Simulation summary

Compound & Symmetry & System & Theory & Result \\
\hline
orthorhombic Ge3NiRu5Si3 & Imm2 & uniaxial strain ∥ [010]: +1.6% & DFT-r2SCAN & density of states within about 0.4 eV of the Fermi energy 0.396 states/eV per atom; strain-induced change in total energy 1.760 meV atom⁻¹; uniaxial normal stress (compression negative) 2.685 GPa \\
orthorhombic FeLuPt & Imma & - & DFT-PBE & theoretical electronic band gap 0.00 eV \\